When an amorphous Al0.7Pr0.3O1.5 gate dielectric on GaN is calculated with r2SCAN with hybrid band edges (remark: a learned potential made the glass; 4f levels left out), the hole barrier is 1.03 eV. We ran r2SCAN+rVV10 on cubic VH2 (110) covered by monoclinic MoTe2 (001) and found that its work of separation is 1.18 J/m², its shortest distance across is 2.64 Å and its contact potential is 0.755 eV. When cubic BaSnO3 (110) covered by cubic Gd2Sn2O7 (110) is calculated with r2SCAN+rVV10, the work of separation is 1.24 J/m², the shortest distance across is 2.06 Å and the interface dipole is -0.766 eV. When cubic Cu (111) on a hexagonal BaAgSb (0001) substrate is calculated with r2SCAN+rVV10 with HSE06 band edges (remark: this method failed a lab check: a barrier's change between two metals on one substrate), the electron barrier is 0.823 eV and the hole barrier is -0.468 eV.